potassium silver molybdenum bromide KAgMoBr6 (space group C2/c, monoclinic); r2SCAN+U+rVV10; formation energy per atom: -0.9 eV per atom
potassium titanium sulfide K5Ti2S6 (space group C2/c, monoclinic); r2SCAN+rVV10; formation energy per atom: -1.6 eV per atom
La8As4Se3S (space group R-3m, rhombohedral); r2SCAN+rVV10; formation energy per atom: -2.1 eV per atom
B-type diterbium trioxide; r2SCAN meta-GGA; formation energy per atom: -3.8 eV per atom; vs measured: Tb2O3 (Ia-3): formation enthalpy -1830.1 kJ/mol